| Crystal | Case | Method | Remark | Result |
|---|---|---|---|---|
| monoclinic HfO₂ | defect pair of In at the Hf position and S at the O position, charge +3, on the O site with 4 Hf at 2.14 to 2.25 Å, atom: In with 6 O at 2.04 to 2.46 Å and 1 S at 2.59 Å, part of the defect | HSE06 ΔSCF on r²SCAN geometries | such values missed their lab check, which had only other elements | In 3d XPS chemical shift vs. In on the Hf site (q = -1) 0.92 eV |
| In-Ga-Zn oxide (amorphous, 1:1:2 metal atomic ratio) | In atom (with a share of the trapped electrons; neighbours O at 2.13, 2.18, 2.31, 2.39 and 2.46 Å; nearest metal Zn at 2.77 Å; 3.63 Å from the defect) at interstitial H (charge -1; as a hydroxyl; nearest metals Zn at 2.4 Å, Zn at 2.4 Å, Zn at 2.5 Å, Zn at 2.8 Å and In at 2.9 Å) | HSE06 ΔSCF on r²SCAN geometries | not checked against measurements; a learned potential made the glass; it may ionize in a larger cell; metals trap two of the electrons, and in HSE06 such forms are almost never as stable as charge +1; includes a lasting rearrangement of the glass; without the cell's charged background, about 0.2 eV higher per unit of positive charge | In 3d chemical shift in binding energy, referenced to the average of all In sites in the defect-free film -1.24 eV |
| amorphous indium-zinc oxide (2:1 In:Zn) | In atom (neighbours O at 2.07, 2.08, 2.09 and 2.13 Å; nearest metal Zn at 3.22 Å; 2.43 Å from the defect) at an O vacancy (charge +2; the missing O was bonded to 3 In; nearest metals In at 2.4 Å, In at 2.5 Å, Zn at 2.8 Å, In at 3.2 Å and In at 3.4 Å) | LAK ΔSCF on r²SCAN geometries | not checked against measurements; a learned potential made the glass; without the cell's charged background, about 0.2 eV higher per unit of positive charge | In 3d chemical shift in binding energy, referenced to the average of all In sites in the defect-free film 0.42 eV |
| amorphous indium-zinc oxide (1:5 In:Zn) | In atom (neighbours O at 2.09, 2.12, 2.16, 2.24, 2.35 and 2.44 Å; nearest metal Zn at 3.07 Å), defect-free, melt-quenched sample 6 | r²SCAN ΔSCF | not checked against measurements; a learned potential made the glass | In 3d chemical shift in binding energy, referenced to the average of all In sites in the defect-free film -0.02 eV |